Computed values

compound & symmetry & case & method & remark & result \\
\hline
AlB$_{6}$Hf$_{2}$ & - & (10-10) film, ~9 Å thick ({11-20} of the parent hexagonal lattice), outermost Hf replaced by Ti & DFT (PBEsol) & - & average DOS within approximately ±0.2 eV of the Fermi level 0.448 states/eV per atom \\
Cd$_{6}$S$_{2}$SeTe$_{3}$ & P3m1 & neutral missing sulfur atom (v$_\text{S}$) (site 2 of 2), 36-atom supercell & r2SCAN meta-GGA & - & calculated max. energy gap near E$_{F}$ 0.631 eV; calculated energy gap between occupied and unoccupied states 0.631 eV \\
AuInSe$_{3}$Sn & Cmcm & - & DFT (PBEsol) & - & Voigt–Reuss–Hill shear modulus 18.40 GPa; E$_{Hill}$ 48.04 GPa; isotropic Poisson ratio (VRH) 0.306; longitudinal wave velocity of the polycrystalline aggregate 2.975 km/s; transverse acoustic velocity v$_{T}$ in polycrystalline form 1.573 km/s; Debye temperature (elastic) 179.4 K \\
NiAl5 & I4/mcm & neutral Ni vacancy, 48-atom cell, Ni-rich & HSE06 hybrid DFT & doubtful: it includes the strain energy of another functional's geometry & E$_{form}$ 3.0 eV \\
Nb3Si5C8 & P3m1 & Ta substituting for Nb (site 3 of 3), 8.33% Ta & MGGAC & - & average DOS within approximately ±0.4 eV of the Fermi level 0.318 states/eV per atom \\
Ba$_{2}$BrClN$_{6}$ & Pm & - & r2SCAN meta-GGA & doubtful & directional harmonic mean hole mass ⟨1/m$_{h}$*⟩⁻¹ 5.869 m₀ \\
NbSe$_{5}$Te$_{3}$W$_{3}$ & P3m1 & - & HSEsol & - & average DOS within approximately ±0.4 eV of the Fermi level 0.210 states/eV per atom \\
AgAl$_{3}$Ga$_{2}$ & C2/m & - & PET-OMAD-S (machine-learned potential) & - & formation enthalpy 0.0 eV per atom \\
Ga$_{4}$Nb$_{2}$Ti & I4/mmm & - & MACE-MPA-0 (machine-learned potential) & without LO-TO splitting & highest phonon wavenumber at q = 0 (without LO–TO splitting) 212 cm^-1 \\
Mo$_{11}$V & - & (001) film, film thickness ~13 Å, {110}-oriented with respect to the parent cubic axes, W in place of the outermost Mo & HSE06 hybrid DFT & - & electron work function 5.0 eV \\
AgScSrTe$_{3}$(100) surface & P2$_{1}$/m & t$_{film}$ = 16.2 Å & PET-OMat-S (machine-learned potential) & - & E$_{surf}$ 0.4 J m⁻² \\
In$_{5}$Pt(100) surface & P2$_{1}$/m & t$_{film}$ = 12.5 Å & HISS & - & electron work function 4.3 eV \\
chalcopyrite AlCuTe$_{2}$ & - & substitutional gallium on the copper site (Ga$_\text{Cu}$), on 1 of 10 sublattice sites & PBEsol+D3(BJ) & doubtful: it includes the strain energy of another functional's geometry & substitutional energy 1.4 eV \\
CuPdV$_{3}$ & I4mm & - & DFT (PBEsol) & - & C$_{33}$ 268.2 GPa; C$_{44}$ 67.02 GPa; isotropic Poisson ratio (VRH) 0.365; longitudinal wave velocity of the polycrystalline aggregate 5.808 km/s; transverse acoustic velocity v$_{T}$ in polycrystalline form 2.679 km/s; Debye temperature (elastic) 382.7 K \\
C$_{4}$Hf$_{2}$SiZr & P3m1 & - & r2SCAN meta-GGA & doubtful & conduction-band effective mass 0.69 m₀ \\
BiGaSnTe & R3m & sheet, 2 layers & DFT-LDA & doubtful & electron work function 4.2 eV \\
Rb5Cl4I & C2/m & (110) surface, 13.4 Å film & HSE06 hybrid DFT & - & ionization energy 6.1 eV \\
AlMg$_{2}$Pt(11$\bar{2}$0) surface & P6$_{3}$/mmc & t$_{film}$ = 10.9 Å & HSE12 & - & average DOS within approximately ±0.2 eV of the Fermi level 0.303 states/eV per atom \\
Pt6Ni5Si & C2/m & Ag substituting for Ni (site 3 of 3), 1 in 15 & r2SCAN meta-GGA & doubtful: the run may have ended in a false, metastable or unconverged electronic or spin state & lattice volume change on a per-atom basis 1.946 % \\
MoTa$_{3}$ & Immm & - & DFT (PBEsol) & - & formation enthalpy -0.1 eV per atom \\
monoclinic O$_{2}$Zr & P2$_{1}$/c & substitutional tungsten on the zirconium site (W$_\text{Zr}$), on 1 of 8 sublattice sites & HSE06 hybrid DFT & - & lattice constant a 5.138 Å; cell parameter along the b axis 5.177 Å; cell parameter along the c axis 5.300 Å; average distance from the dopant site to its 7 nearest neighbors 2.106 Å; lattice volume change on a per-atom basis -1.211 % \\
ordered Hf$_{0.5}$Zr$_{0.5}$Zn$_{2}$(100) surface & Immm & t$_{film}$ = 6.4 Å & DFT-LDA & - & calculated E$_{gap}$ 0.0 eV \\
In$_{2}$NbSe$_{6}$Ta$_{2}$ & R32 & - & HSE06 hybrid DFT & - & average DOS within approximately ±0.4 eV of the Fermi level 0.268 states/eV per atom \\
GaNiZr$_{4}$ & I422 & neutral missing nickel atom (v$_\text{Ni}$), 24-atom supercell & r2SCAN+rVV10 & - & average DOS within approximately ±0.4 eV of the Fermi level 1.030 states/eV per atom \\
Se18S8I & P1 & far pair & BEEF-vdW & doubtful: it includes the strain energy of another functional's geometry & pair binding energy (negative = bound) -0.259 eV \\
BiSbY$_{2}$Zr$_{2}$ & Cmcm & - & r2SCAN meta-GGA & - & mean interatomic distance between bismuth and its 9 nearest neighbouring atoms 3.133 Å \\
Ir3B2 & Fdd2 & neutral Ir-on-B antisite, 30-atom cell & DFT-LDA & - & average DOS within approximately ±0.4 eV of the Fermi level 0.580 states/eV per atom \\
AsCoNb$_{4}$ & P4/mcc & - & DFT (PBEsol) & - & bulk modulus B 201 GPa \\
BiPd$_{12}$Zn$_{3}$ & P4/mmm & neutral bismuth-on-palladium antisite defect (Bi$_\text{Pd}$) (site 3 of 5), 32-atom supercell & r2SCAN+SOC & - & average DOS within approximately ±0.4 eV of the Fermi level 0.600 states/eV per atom \\
CuGa$_{3}$Ir$_{4}$(100) surface & I4/mmm & t$_{film}$ = 10.6 Å & r2SCAN meta-GGA & - & electron work function 5.1 eV \\
Au6Ag2Ge & Cmmm & (010) surface, 14.1 Å film & HISS & - & calculated E$_{gap}$ 0.0 eV \\
Ba2CdH6 & I4/mmm & - & r2SCAN meta-GGA & - & lattice constant a 4.231 Å; cell parameter along the c axis 14.95 Å \\